First-principles data

At the r²SCAN level, B1 Co6 Sn2 in P-62m, hexagonal shows an electronic DOS in a window of about ±0.2 eV centered on the Fermi energy of 0.680 states/eV per atom, a near-E_F spin polarization of -71.14 % and a largest single-site spin moment (m_max) of 1.481 μB.